DFT results

When the reaction Ir(MeCp)* + O* → Ir(cyclo[C(CH2)CHCHCHCH])* + OH* on Ir(211) is calculated with harmonic transition-state theory on rev-vdW-DF2 (remark: this method missed its lab check on barriers; an adsorbate's ring lies on the surface, and has nearly left its metal), the log10 of the backward rate constant in s⁻¹ (300 °C, per site at unit coverages) is -1.6.

When the reaction HI* → H* + I* on Mo(110) precovered with 2.3 acac per nm² (1.75 nm² cell, acac: acetylacetonate) is calculated with harmonic transition-state theory on RPBE//rev-vdW-DF2 (remark: the layer rearranges into a higher form than its reference, and a lower one may exist; the layer has a lower arrangement that the search missed; the saddle is mainly another motion than the bond's breaking), the log10 of the backward rate constant in s⁻¹ (300 °C, per site at unit coverages) is -12.1.

We ran harmonic transition-state theory on optB88-vdW//rev-vdW-DF2 on the reaction HI* → H* + I* on Rh(111) precovered with 1.9 (MeCp) per nm² (surface cell area 1.57 nm²) (remark: the same calculation in rev-vdW-DF2 missed its lab check on clean surfaces' barriers; the saddle is mainly another motion than the bond's breaking) and found that its log10 of the backward rate constant in s⁻¹ (300 °C, per site at unit coverages) is -4.2.